Computed values

r²SCAN+rVV10 predicts that a free-standing (010) film of 6 cation layers cut from monoclinic (P21/c) ZrO2 (with 2 NH3 taken up on each face per 27 Å² cell) (remark: not checked against measurements; sensitive to the arrangement of H) has an abs. face-to-face vacuum-level offset of 0.01 eV and a ΔIP vs. bare film (bulk VBM reference, mean of both surfaces) of -3.26 eV.
PBEsol on r²SCAN+rVV10 geometries predicts that a free-standing (011) film of 8 cation layers cut from monoclinic (P21/c) HfO2 (with 1 × (O replaced by NH) on each face per 37 Å² cell) (remark: not checked against measurements; sensitive to the arrangement of H) has an abs. face-to-face vacuum-level offset of 0.00 eV.
r²SCAN on r²SCAN+rVV10 geometries gives a freestanding (110)-oriented monoclinic Hf0.5Zr0.5O2 (P21/c) thin film with a thickness of 8 cation layers (alternating planes of hafnium and zirconium, uptake of 4 H2O per 38 Å² cell on each face) (remark: not checked against measurements; some molecules are loosely bound and turn easily; sensitive to the arrangement of H) an abs. face-to-face vacuum-level offset of 0.12 eV.